Relaxed structures from a DFT study of Zn on Ga's site at the Ga core of the Lomer edge dislocation in GaAs (F-43m)

They can include metastable forms and reference structures, such as a clean host or a free molecule. Learned potentials proposed many of the starting structures, and made any amorphous part.

The defect in the dipole's cell (As280Ga279Zn, charge +1), relaxed in r2SCAN:
560
Lattice="19.9079 -20.1493 -2.0116 19.9108 20.1493 1.9971 0 0 16.0337" pbc="T T T"
Ga 19.951 -18.002 -0.005
As 22.045 -16.563 -0.007
As 18.074 -16.512 -0.006
Ga 24.434 -12.279 -0.008
Ga 20.442 -12.249 -0.007
Ga 16.548 -12.146 -0.004
Ga 12.633 -11.983 -0.003
As 26.51 -10.877 -0.008
As 18.533 -10.755 -0.006
As 22.454 -10.811 -0.008
As 10.616 -10.679 -0.002
As 14.64 -10.683 -0.003
Ga 8.627 -6.699 0.006
Ga 12.604 -6.686 0.002
Ga 16.509 -6.575 -0.001
Ga 20.37 -6.477 -0.007
Ga 24.378 -6.466 -0.008
Ga 28.468 -6.373 -0.009
Ga 32.581 -6.374 -0.01
As 10.608 -5.387 0.014
As 6.723 -5.242 0.015
As 14.513 -5.24 0.009
As 18.356 -5.038 -0.006
As 22.318 -5.026 -0.007
As 26.356 -4.972 -0.009
As 34.693 -4.973 -0.01
As 30.525 -4.851 -0.009
Ga 11.853 -1.226 0.038
Ga 5.544 -0.82 0.01
Ga 15.691 -0.824 -0.003
Ga 1.536 -0.743 0.003
Ga 19.694 -0.743 -0.005
Ga 23.728 -0.699 -0.007
Ga 37.322 -0.699 -0.012
Ga 27.819 -0.62 -0.009
Ga 33.233 -0.62 -0.01
Ga 9.424 -1.178 0.056
As 19.555 -19.403 1.999
Ga 18.293 -15.097 1.999
Ga 22.259 -15.139 1.997
As 20.329 -13.673 1.997
As 24.346 -13.733 1.997
As 16.477 -13.522 2
Ga 18.536 -9.366 2
Ga 22.457 -9.366 1.997
Ga 26.5 -9.387 1.996
Ga 30.524 -9.393 1.995
Ga 10.617 -9.34 2.004
Ga 14.631 -9.339 2.002
As 8.602 -8.032 2.01
As 12.626 -8.025 2.005
As 16.583 -7.94 2.003
As 20.472 -7.901 1.998
As 24.463 -7.926 1.996
As 28.511 -7.87 1.995
Ga 10.617 -4.033 2.007
Ga 6.84 -3.861 2.007
Ga 14.397 -3.867 2.004
Ga 18.165 -3.628 1.999
Ga 22.132 -3.596 1.998
Ga 26.221 -3.518 1.996
Ga 34.829 -3.519 1.994
Ga 30.525 -3.358 1.995
As 8.792 -2.516 2.007
As 12.443 -2.523 2.018
As 5.117 -2.214 2.008
As 16.116 -2.215 2.001
As 20.05 -2.148 1.999
As 24.058 -2.117 1.997
As 36.992 -2.117 1.993
As 28.223 -2.022 1.996
As 32.829 -2.022 1.994
Ga 8.191 1.93 2.016
Ga 13.056 1.918 2.005
Ga 4.056 2.104 2.008
Ga 17.18 2.101 2
Ga 21.191 2.145 1.998
Ga 25.128 2.204 1.997
Ga 35.924 2.205 1.992
Ga 28.792 2.682 1.995
Ga 32.259 2.679 1.994
As 10.618 3.118 2.004
As 6.242 3.475 2.005
As 14.994 3.475 2.001
As 19.097 3.586 2
As 23.067 3.635 1.998
As 26.768 3.931 1.996
As 34.282 3.93 1.993
As 30.526 4.276 1.995
Ga 8.6 7.732 2.005
Ga 12.633 7.729 2.004
Ga 16.71 7.871 2.002
Ga 20.7 7.899 1.999
Ga 24.593 8.001 1.997
Ga 28.511 8.166 1.996
As 10.617 9.252 2.003
As 14.631 9.271 2.002
As 18.689 9.339 2.001
As 22.609 9.394 1.998
As 26.501 9.462 1.998
Ga 24.632 13.573 2
Ga 16.762 13.681 2.001
Ga 20.767 13.669 2
As 18.822 15.121 2
As 22.782 15.107 2.002
Ga 19.951 -18.002 4.002
As 22.045 -16.563 4.002
As 18.074 -16.512 4.003
Ga 20.444 -12.252 4.002
Ga 24.434 -12.279 4.001
Ga 16.549 -12.146 4.004
Ga 12.634 -11.984 4.005
As 26.511 -10.877 4
As 18.535 -10.759 4.004
As 22.454 -10.811 4.002
As 10.616 -10.682 4.006
As 14.64 -10.684 4.005
Ga 8.632 -6.683 4.007
Ga 12.602 -6.679 4.005
Ga 16.503 -6.568 4.004
Ga 20.371 -6.478 4.002
Ga 24.378 -6.466 4.001
Ga 28.468 -6.373 3.999
Ga 32.581 -6.374 3.999
As 10.614 -5.371 4.006
As 6.729 -5.227 4.007
As 14.507 -5.229 4.005
As 18.358 -5.04 4.003
As 22.318 -5.027 4.002
As 26.356 -4.972 4
As 34.694 -4.973 3.998
As 30.525 -4.851 3.999
Ga 9.404 -1.231 4.006
Ga 11.838 -1.235 4.005
Ga 5.553 -0.814 4.008
Ga 15.684 -0.821 4.004
Ga 1.538 -0.741 4.01
Ga 19.694 -0.743 4.003
Ga 23.728 -0.698 4.001
Ga 37.323 -0.698 3.997
Ga 27.819 -0.62 4
Ga 33.233 -0.62 3.998
As 7.752 0.533 4.008
As 13.485 0.531 4.005
As 3.677 0.698 4.01
As 17.556 0.697 4.003
As 21.586 0.745 4.002
As 25.623 0.817 4.002
As 35.43 0.818 3.996
As 29.28 1.345 4
As 31.767 1.342 3.998
Ga 10.617 4.647 4.006
Ga 6.405 4.922 4.008
Ga 14.831 4.917 4.005
Ga 18.883 5.01 4.003
Ga 22.848 5.049 4.002
Ga 26.678 5.303 4
Ga 34.374 5.302 3.998
Ga 30.527 5.575 3.999
As 8.582 6.223 4.007
As 12.652 6.221 4.006
As 16.795 6.416 4.004
As 20.813 6.476 4.003
As 24.662 6.626 4.001
As 28.516 6.833 3.999
As 32.537 6.833 3.998
Ga 14.64 10.761 4.005
Ga 18.686 10.784 4.004
Ga 22.607 10.785 4.003
Ga 26.509 10.804 4.003
As 16.678 12.222 4.005
As 20.67 12.249 4.004
As 24.562 12.21 4.005
As 12.63 12.279 4.006
Ga 22.976 16.522 4.004
Ga 19.009 16.553 4.004
As 21.092 18.002 4.003
As 19.554 -19.403 6.007
Ga 18.294 -15.097 6.007
Ga 22.26 -15.139 6.006
As 20.33 -13.673 6.008
As 24.348 -13.734 6.005
As 16.478 -13.522 6.009
Ga 18.536 -9.366 6.007
Ga 22.457 -9.366 6.006
Ga 26.501 -9.387 6.004
Ga 30.525 -9.394 6.002
Ga 10.617 -9.34 6.008
Ga 14.631 -9.339 6.008
As 8.602 -8.032 6.004
As 12.626 -8.025 6.006
As 16.583 -7.941 6.005
As 20.472 -7.9 6.007
As 24.464 -7.926 6.005
As 28.511 -7.87 6.004
Ga 10.617 -4.034 6.006
Ga 6.84 -3.861 6.007
Ga 14.397 -3.867 6.006
Ga 18.165 -3.628 6.007
Ga 22.132 -3.596 6.006
Ga 26.221 -3.518 6.004
Ga 34.829 -3.519 6.002
Ga 30.525 -3.358 6.003
As 8.792 -2.516 6.005
As 12.443 -2.522 5.994
As 5.117 -2.214 6.009
As 16.115 -2.215 6.007
As 20.05 -2.148 6.007
As 24.058 -2.117 6.006
As 36.992 -2.117 6.001
As 28.223 -2.022 6.004
As 32.829 -2.022 6.002
Ga 8.19 1.93 6
Ga 13.056 1.918 6.005
Ga 4.056 2.105 6.011
Ga 17.18 2.101 6.006
Ga 21.191 2.145 6.006
Ga 25.129 2.204 6.006
Ga 35.924 2.205 6
Ga 28.792 2.682 6.004
Ga 32.259 2.679 6.003
As 10.618 3.117 6.009
As 6.242 3.476 6.01
As 14.994 3.475 6.008
As 19.097 3.586 6.007
As 23.067 3.635 6.007
As 26.768 3.932 6.004
As 34.282 3.93 6.002
As 30.526 4.277 6.003
Ga 8.601 7.731 6.009
Ga 12.633 7.729 6.008
Ga 16.71 7.872 6.006
Ga 20.7 7.898 6.007
Ga 24.591 8 6.005
Ga 28.51 8.164 6.004
As 10.617 9.252 6.01
As 14.63 9.271 6.008
As 18.689 9.339 6.007
As 22.608 9.392 6.006
As 26.499 9.46 6.005
Ga 24.642 13.584 6.005
Ga 16.763 13.681 6.009
Ga 20.771 13.672 6.008
As 18.823 15.122 6.008
As 22.786 15.11 6.007
Ga 19.952 -18.003 8.01
As 22.049 -16.564 8.01
As 18.076 -16.512 8.011
Ga 24.434 -12.28 8.009
Ga 20.442 -12.249 8.012
Ga 16.548 -12.146 8.013
Ga 12.633 -11.983 8.014
As 26.511 -10.878 8.008
As 18.533 -10.755 8.014
As 22.455 -10.812 8.01
As 10.616 -10.679 8.014
As 14.64 -10.683 8.012
Ga 8.627 -6.699 8.008
Ga 12.604 -6.686 8.009
Ga 16.51 -6.575 8.009
Ga 20.37 -6.476 8.011
Ga 24.378 -6.466 8.009
Ga 28.468 -6.374 8.008
Ga 32.581 -6.375 8.007
As 10.608 -5.386 7.999
As 6.723 -5.242 8
As 14.513 -5.24 8.001
As 18.356 -5.038 8.013
As 22.318 -5.027 8.01
As 26.356 -4.972 8.008
As 34.693 -4.974 8.006
As 30.525 -4.852 8.007
Ga 9.424 -1.178 7.957
Ga 11.853 -1.225 7.973
Ga 5.543 -0.819 8.007
Ga 15.691 -0.824 8.011
Ga 1.536 -0.743 8.016
Ga 19.694 -0.742 8.011
Ga 23.728 -0.699 8.01
Ga 37.322 -0.699 8.005
Ga 27.82 -0.62 8.008
Ga 33.233 -0.62 8.006
As 7.74 0.541 8.004
As 13.495 0.535 8.008
As 3.675 0.699 8.016
As 17.558 0.699 8.011
As 21.586 0.745 8.01
As 25.623 0.817 8.01
As 35.43 0.818 8.005
As 29.28 1.345 8.008
As 31.767 1.342 8.007
Ga 10.616 4.657 8.004
Ga 6.408 4.921 8.013
Ga 14.835 4.924 8.007
Ga 18.884 5.01 8.01
Ga 22.849 5.05 8.011
Ga 26.679 5.303 8.009
Ga 34.374 5.302 8.007
Ga 30.527 5.575 8.008
As 8.582 6.227 8.013
As 12.653 6.224 8.011
As 16.798 6.42 8.009
As 20.813 6.476 8.011
As 24.663 6.626 8.009
As 28.516 6.833 8.009
As 32.537 6.833 8.007
Ga 14.64 10.759 8.013
Ga 18.684 10.781 8.012
Ga 22.607 10.785 8.009
Ga 26.509 10.804 8.007
As 16.677 12.221 8.013
As 20.669 12.248 8.01
As 24.562 12.21 8.006
As 12.63 12.279 8.014
Ga 22.976 16.522 8.009
Ga 19.009 16.553 8.012
As 21.092 18.002 8.01
As 8.809 -2.574 9.919
As 12.411 -2.556 9.938
As 19.552 -19.402 10.016
Ga 18.294 -15.097 10.016
Ga 22.262 -15.139 10.015
As 20.331 -13.674 10.015
As 24.35 -13.736 10.014
As 16.478 -13.522 10.017
Ga 18.532 -9.361 10.018
Ga 22.456 -9.366 10.014
Ga 26.5 -9.387 10.013
Ga 30.524 -9.394 10.012
Ga 10.618 -9.34 10.019
Ga 14.633 -9.339 10.016
As 8.602 -8.033 10.015
As 12.628 -8.024 10.015
As 16.578 -7.933 10.02
As 20.471 -7.9 10.015
As 24.463 -7.926 10.013
As 28.511 -7.87 10.012
Ga 10.636 -4.1 10.026
Ga 6.806 -3.898 10.007
Ga 14.392 -3.872 9.992
Ga 18.157 -3.625 10.017
Ga 22.129 -3.596 10.014
Ga 26.22 -3.518 10.013
Ga 34.829 -3.52 10.011
Ga 30.525 -3.359 10.012
As 5.113 -2.219 10.01
As 16.105 -2.209 10.021
As 20.046 -2.148 10.015
As 24.057 -2.117 10.014
As 36.992 -2.117 10.009
As 28.223 -2.022 10.013
As 32.829 -2.022 10.011
Ga 8.221 1.945 9.974
Ga 13.061 1.925 10.002
Ga 4.063 2.106 10.013
Ga 17.178 2.105 10.012
Ga 21.19 2.145 10.015
Ga 25.128 2.204 10.015
Ga 35.925 2.205 10.009
Ga 28.792 2.682 10.012
Ga 32.259 2.678 10.011
As 10.624 3.133 10.01
As 6.254 3.474 10.02
As 14.994 3.485 10.008
As 19.097 3.587 10.015
As 23.067 3.635 10.015
As 26.768 3.931 10.013
As 34.282 3.93 10.011
As 30.527 4.276 10.012
Ga 8.601 7.732 10.017
Ga 12.632 7.727 10.017
Ga 16.708 7.868 10.017
Ga 20.7 7.898 10.015
Ga 24.592 8.001 10.013
Ga 28.511 8.166 10.013
As 10.617 9.251 10.018
As 14.63 9.269 10.018
As 18.687 9.337 10.017
As 22.609 9.393 10.014
As 26.5 9.462 10.011
Ga 24.632 13.573 10.011
Ga 16.761 13.68 10.017
Ga 20.767 13.669 10.015
As 18.822 15.121 10.015
As 22.782 15.107 10.011
Ga 19.953 -18.003 12.021
As 22.049 -16.564 12.019
As 18.076 -16.512 12.02
Ga 20.443 -12.25 12.019
Ga 24.434 -12.28 12.018
Ga 16.547 -12.145 12.021
Ga 12.634 -11.983 12.022
As 26.511 -10.878 12.017
As 18.533 -10.756 12.02
As 22.454 -10.812 12.018
As 10.616 -10.68 12.023
As 14.64 -10.682 12.021
Ga 8.618 -6.707 12.024
Ga 12.622 -6.692 12.022
Ga 16.494 -6.558 12.021
Ga 20.368 -6.476 12.019
Ga 24.377 -6.466 12.017
Ga 28.467 -6.374 12.016
Ga 32.58 -6.375 12.015
As 10.612 -5.41 12.023
As 6.725 -5.236 12.024
As 14.499 -5.208 12.022
As 18.354 -5.037 12.02
As 22.316 -5.026 12.018
As 26.355 -4.973 12.017
As 34.693 -4.974 12.015
As 30.525 -4.852 12.016
Ga 8.802 -1.495 12.024
Zn 12.406 -1.479 12.021
Ga 5.489 -0.839 12.025
Ga 15.691 -0.793 12.021
Ga 1.527 -0.748 12.026
Ga 19.699 -0.743 12.02
Ga 23.729 -0.699 12.018
Ga 37.321 -0.699 12.013
Ga 27.82 -0.621 12.017
Ga 33.233 -0.62 12.015
As 7.731 0.607 12.025
As 13.486 0.598 12.021
As 3.661 0.712 12.026
As 17.57 0.706 12.02
As 21.589 0.746 12.019
As 25.624 0.816 12.019
As 35.43 0.818 12.013
As 29.281 1.345 12.017
As 31.767 1.342 12.015
Ga 10.613 4.655 12.023
Ga 6.412 4.922 12.025
Ga 14.829 4.916 12.021
Ga 18.882 5.009 12.02
Ga 22.848 5.05 12.019
Ga 26.678 5.303 12.017
Ga 34.374 5.303 12.015
Ga 30.527 5.575 12.016
As 8.583 6.228 12.024
As 12.651 6.222 12.023
As 16.793 6.415 12.021
As 20.812 6.476 12.02
As 24.663 6.627 12.018
As 28.516 6.833 12.017
As 32.537 6.834 12.015
Ga 14.64 10.759 12.022
Ga 18.684 10.781 12.021
Ga 22.606 10.784 12.019
Ga 26.508 10.803 12.016
As 16.677 12.221 12.021
As 20.668 12.247 12.019
As 24.561 12.21 12.017
As 12.63 12.278 12.023
Ga 19.007 16.55 12.02
Ga 22.967 16.512 12.016
As 21.091 18 12.017
As 19.554 -19.403 14.024
Ga 18.293 -15.097 14.024
Ga 22.26 -15.139 14.024
As 20.33 -13.673 14.023
As 24.348 -13.734 14.022
As 16.477 -13.521 14.025
Ga 18.532 -9.361 14.022
Ga 22.456 -9.366 14.022
Ga 26.5 -9.387 14.021
Ga 30.524 -9.394 14.021
Ga 10.618 -9.34 14.027
Ga 14.633 -9.34 14.027
As 8.602 -8.033 14.033
As 12.628 -8.025 14.03
As 16.578 -7.933 14.022
As 20.471 -7.9 14.023
As 24.463 -7.926 14.021
As 28.511 -7.87 14.021
Ga 10.636 -4.1 14.021
Ga 6.805 -3.898 14.041
Ga 18.157 -3.625 14.023
Ga 22.129 -3.596 14.023
Ga 26.22 -3.518 14.021
Ga 34.829 -3.52 14.019
Ga 30.524 -3.359 14.02
As 5.113 -2.219 14.04
As 16.104 -2.209 14.02
As 20.045 -2.148 14.024
As 24.057 -2.117 14.022
As 36.992 -2.117 14.018
As 28.223 -2.022 14.021
As 32.829 -2.022 14.019
Ga 13.061 1.925 14.042
Ga 4.063 2.106 14.039
Ga 17.178 2.105 14.028
Ga 21.191 2.145 14.024
Ga 25.129 2.204 14.023
Ga 35.925 2.205 14.017
Ga 28.792 2.682 14.021
Ga 32.259 2.679 14.02
As 10.624 3.133 14.036
As 6.254 3.474 14.029
As 14.994 3.484 14.035
As 19.097 3.587 14.025
As 23.067 3.635 14.023
As 26.769 3.932 14.021
As 34.282 3.93 14.019
As 30.527 4.277 14.02
Ga 8.601 7.732 14.03
Ga 12.632 7.727 14.028
Ga 16.708 7.868 14.025
Ga 20.699 7.897 14.024
Ga 24.592 8.001 14.022
Ga 28.511 8.165 14.021
As 10.617 9.251 14.028
As 14.63 9.269 14.026
As 18.687 9.337 14.025
As 22.608 9.392 14.022
As 26.5 9.463 14.022
Ga 24.632 13.575 14.022
Ga 16.761 13.68 14.026
Ga 20.766 13.667 14.024
As 18.821 15.121 14.024
As 22.781 15.107 14.023
Ga 14.392 -3.872 14.052
As 8.808 -2.575 14.128
As 12.411 -2.555 14.105
Ga 8.221 1.945 14.075
As 7.74 0.541 16.045
As 13.495 0.535 16.035
As 3.676 0.699 16.037
As 17.558 0.699 16.029
As 21.586 0.745 16.027
As 25.623 0.816 16.027
As 35.43 0.818 16.021
As 29.28 1.345 16.025
As 31.767 1.342 16.024
Ga 10.616 4.657 16.043
Ga 6.408 4.921 16.036
Ga 14.835 4.924 16.035
Ga 18.884 5.01 16.03
Ga 22.849 5.05 16.028
Ga 26.679 5.303 16.025
Ga 34.374 5.302 16.023
Ga 30.527 5.575 16.024
As 8.582 6.227 16.035
As 12.653 6.224 16.034
As 16.798 6.42 16.033
As 20.813 6.476 16.029
As 24.663 6.627 16.026
As 28.516 6.834 16.025
As 32.537 6.834 16.023
Ga 14.64 10.759 16.031
Ga 18.684 10.781 16.029
Ga 22.606 10.784 16.027
Ga 26.508 10.803 16.027
As 16.677 12.221 16.03
As 20.668 12.247 16.029
As 24.562 12.21 16.027
As 12.63 12.278 16.031
Ga 19.007 16.55 16.029
Ga 22.967 16.512 16.03
As 21.091 18 16.03
